Computed values

## Bi₂B₉SeS₈ (space group P3̄m1, trigonal)
r2SCAN+rVV10 results
D_calc: 4.07 g/cm^3
E_compound − E_competing phases: 59 meV per atom
atomization energy per atom: 4.84 eV atom⁻¹

## CuFeHf2O6 (space group Pc)
r2SCAN+U results
D_calc: 7.99 g/cm^3
E_compound − E_competing phases: 61 meV per atom
Fermi-level density of states: 0.04 per eV per atom

## Ti₄Nb₂Mn₆Sn (space group R3̄m, rhombohedral)
r2SCAN meta-GGA results
D_calc: 6.71 g/cm^3
atomization energy per atom: 4.28 eV atom⁻¹
Fermi-level density of states: 0.76 per eV per atom

## MnNbS₂ (space group R3m, rhombohedral)
r2SCAN+rVV10 results
D_calc: 5.57 g/cm^3
E_compound − E_competing phases: 173 meV per atom
atomization energy per atom: 5.08 eV atom⁻¹
Fermi-level density of states: 0.42 per eV per atom